First-principles data

compound, case, method, remark, result
amorphous form of InGaZnO4, "O atom (bonded to 1 Ga and 3 Zn; to 1 Ga and 2 Zn without the defect; 3.09 Å from the defect) at an O vacancy holding two H (charge 0; as two H on metals; the missing O was bonded to 2 Ga and 1 Zn; nearest metals Ga at 1.9 Å, Zn at 2.1 Å, Ga at 2.5 Å, Ga at 3.1 Å and Zn at 3.4 Å)", LAK on r2SCAN geometries, such values missed their lab check; a learned potential made the glass, quadrupole coupling C_Q of ¹⁷O 3.18 MHz
gaseous Cr(CO)3, name: tricarbonylchromium, B2GP-PLYP-D3(BJ)//ωB97X-D3(BJ), not checked against measurements; a ground state's spin is unsure, vertical electron affinity 1.02 eV; adiabatic electron affinity 1.26 eV; anion vertical detachment energy 1.28 eV